Calculated properties

We ran HSE06 on amorphous Si53Al47 oxide (remark: a learned potential made the glass) and found that its theoretical gap with tail states is 5.74 eV.
When amorphous gallium-germanium-tellurium-selenium (17 at.% Ga, 10 at.% Ge, 43 at.% Te and 30 at.% Se) is calculated with r2SCAN+rVV10 (remark: a learned potential made the glass), the density is 5.051 g/cm³, the Young's modulus is 20.5 GPa, the mean coordination is 2.76, the mean bond length is 2.565 Å and the formation energy is -0.206 eV/atom.
We ran r2SCAN with HSE06's shift on a-Si<sub>22.9</sub>B<sub>15.3</sub>O<sub>48.2</sub>N<sub>13.6</sub> (remark: a learned potential made the glass) and found that its theoretical Tauc gap is 5.85 eV and its refractive index at 633 nm is 1.578.
When amorphous germanium-tellurium-selenium (49 at.% Ge, 24 at.% Te and 27 at.% Se) is calculated with r2SCAN with HSE06's shift (remark: a learned potential made the glass; this method failed a lab check: Tauc gap, between like materials), the theoretical Tauc gap is 0.582 eV.
We ran r2SCAN on a-In-Al-Zr-W-O (cation ratio In:Al:Zr:W = 52:25:13:10) (remark: a learned potential made the glass) and found that its static dielectric constant is 14.5.
When amorphous germanium-silicon-tellurium-selenium (18 at.% Ge, 30 at.% Si, 36 at.% Te and 16 at.% Se) is calculated with r2SCAN+rVV10 (remark: a learned potential made the glass), the density is 4.308 g/cm³, the Young's modulus is 25.5 GPa, the mean coordination is 2.94, the mean bond length is 2.497 Å and the formation energy is -0.0296 eV/atom.
When a-Si-Ba-Ti-B-O (cation ratio Si:Ba:Ti:B = 75:10:9:6) is calculated with r2SCAN (remark: a learned potential made the glass), the static dielectric constant is 5.60.
When amorphous germanium-silicon-arsenic-selenium (18 at.% Ge, 13 at.% Si, 27 at.% As and 42 at.% Se) is calculated with HSE06 (remark: a learned potential made the glass), the theoretical gap without tail states is 2.05 eV.
We ran r2SCAN with HSE06's shift on amorphous Ge28Te45S17Se10 (remark: a learned potential made the glass; this method failed a lab check: Tauc gap, between like materials) and found that its theoretical Tauc gap is 1.02 eV.
We ran r2SCAN on amorphous tantalum-zirconium-boron alloy (62 at.% Ta, 18 at.% Zr and 20 at.% B) (remark: a learned potential made the glass) and found that its density is 12.84 g/cm³, its mean coordination is 11.9, its mean bond length is 2.890 Å and its formation energy is -0.0426 eV/atom.
We ran r2SCAN with HSE06's shift on amorphous tin-germanium-antimony-tellurium (6 at.% Sn, 20 at.% Ge, 31 at.% Sb and 43 at.% Te) (remark: a learned potential made the glass) and found that its refractive index at 1550 nm is 5.396.
We ran r2SCAN on a-Al-Si-Zr-O (cation ratio Al:Si:Zr = 50:35:15) (remark: a learned potential made the glass) and found that its static dielectric constant is 7.77.
We ran r2SCAN with HSE06's shift on amorphous arsenic-tellurium-selenium-sulfur (27 at.% As, 14 at.% Te, 28 at.% Se and 31 at.% S) (remark: a learned potential made the glass) and found that its refractive index at 1550 nm is 2.874.
We ran r2SCAN on amorphous nickel-cobalt-boron-phosphorus alloy (32 at.% Ni, 28 at.% Co, 18 at.% B and 22 at.% P) (remark: a learned potential made the glass) and found that its density is 7.205 g/cm³, its mean coordination is 10.5, its mean bond length is 2.354 Å and its formation energy is -0.221 eV/atom.
When amorphous Sb20Ge17As11Se52 is calculated with a learned potential, the density is 4.747 g/cm³, the number density is 33.24 atoms/nm³ and the mean coordination is 2.733.
We ran r2SCAN+rVV10 on a-(Ge<sub>0.12</sub>Te<sub>0.88</sub>)O<sub>2</sub> (remark: a learned potential made the glass) and found that its density is 5.465 g/cm³, its Young's modulus is 45.4 GPa, its mean coordination of the cations is 4.19, its mean bond length is 1.950 Å and its formation energy is -1.16 eV/atom.
We ran r2SCAN on a-Si-Al-Na-O (cation ratio Si:Al:Na = 59:31:10) (remark: a learned potential made the glass) and found that its static dielectric constant is 5.45.
When amorphous Si77Mg23 oxynitride with 68% N is calculated with r2SCAN+rVV10 (remark: a learned potential made the glass), the density is 2.921 g/cm³, the Young's modulus is 183 GPa, the mean coordination of the cations is 4.15, the mean bond length is 1.819 Å and the formation energy is -1.66 eV/atom.
We ran r2SCAN with HSE06's shift on amorphous indium-germanium-selenium (7 at.% In, 25 at.% Ge and 68 at.% Se) (remark: a learned potential made the glass) and found that its refractive index at 1550 nm is 2.545.
When a-Zn-In-Ge-O (cation ratio Zn:In:Ge = 70:22:8) is calculated with r2SCAN (remark: a learned potential made the glass), the static dielectric constant is 13.5.
We ran r2SCAN on amorphous Co80B13Y7 (remark: a learned potential made the glass) and found that its density is 7.978 g/cm³, its mean coordination is 11.9, its mean bond length is 2.509 Å and its formation energy is 0.0241 eV/atom.
When a-Zr-Ta-Hf-Si-O (cation ratio Zr:Ta:Hf:Si = 43:37:13:7) is calculated with r2SCAN (remark: a learned potential made the glass), the static dielectric constant is 19.2.
When a-SiN<sub>0.754</sub> (mass density 2.510 g cm⁻³) is calculated with r2SCAN+rVV10 (remark: a learned potential made the glass), the Young's modulus is 166 GPa, the mean coordination is 3.51, the mean bond length is 1.927 Å, the formation energy is -0.659 eV/atom and the pressure is -5.0 GPa.
We ran r2SCAN+rVV10 on amorphous Ge29S71 (remark: a learned potential made the glass) and found that its density is 2.506 g/cm³, its Young's modulus is 12.1 GPa, its mean coordination is 2.58, its mean bond length is 2.218 Å and its formation energy is -0.241 eV/atom.
We ran r2SCAN with HSE06's shift on a-Ta-Nb-Zr-O (cation ratio Ta:Nb:Zr = 55:39:6) (remark: a learned potential made the glass) and found that its theoretical Tauc gap is 4.35 eV and its refractive index at 633 nm is 2.111.
We ran r2SCAN+rVV10 on amorphous Al-doped ZrO<sub>2</sub> (14 cation % Al) (remark: a learned potential made the glass) and found that its density is 5.266 g/cm³, its Young's modulus is 143 GPa, its mean coordination of the cations is 6.29, its mean bond length is 2.107 Å and its formation energy is -3.60 eV/atom.
When a-Hf-Al-Ti-O (cation ratio Hf:Al:Ti = 70:24:6) is calculated with r2SCAN (remark: a learned potential made the glass), the static dielectric constant is 17.1.
When a-La-Zr-Ta-O (cation ratio La:Zr:Ta = 41:30:29) is calculated with r2SCAN with HSE06's shift (remark: a learned potential made the glass), the theoretical Tauc gap is 5.03 eV and the refractive index at 633 nm is 2.119.
We ran r2SCAN+rVV10 on amorphous Al59Si41 oxynitride with 46% N (remark: a learned potential made the glass) and found that its density is 3.017 g/cm³, its Young's modulus is 182 GPa, its mean coordination of the cations is 4.22, its mean bond length is 1.797 Å and its formation energy is -2.17 eV/atom.
When amorphous In78Sn17Ge5 oxide is calculated with r2SCAN (remark: a learned potential made the glass), the static dielectric constant is 15.0.
We ran r2SCAN+rVV10 on amorphous arsenic-tellurium-selenium (31 at.% As, 17 at.% Te and 52 at.% Se) (remark: a learned potential made the glass) and found that its density is 4.689 g/cm³, its Young's modulus is 15.7 GPa, its mean coordination is 2.34, its mean bond length is 2.485 Å and its formation energy is 0.00594 eV/atom.
When amorphous In77Mg16Al7 oxide is calculated with r2SCAN with HSE06's shift (remark: a learned potential made the glass), the refractive index at 633 nm is 2.049.